First-principles data

InGaZnO<sub>4</sub> in a low-density amorphous state at 4.75 g/cm³, In atom (bonded to 6 O; 3.96 Å from the defect) at an O vacancy (charge 0; the missing O was bonded to 1 In, 1 Ga and 2 Zn; nearest metals Zn at 2.1 Å, Ga at 2.2 Å, In at 2.3 Å, Zn at 2.4 Å and Zn at 3.0 Å) by r2SCAN meta-GGA (remark: not checked against measurements; a learned potential made the glass; with the core hole its sign may differ) => initial-state In 1s binding energy relative to the average for indium in the defect-free film 0.22 eV, change in the atom's initial-state In 1s binding energy on introducing the defect 0.02 eV